Simulation summary

## WGeSi in C2/m
DFT (r2SCAN) results
average of the 10 shortest interatomic distances from the W site: 2.662 Å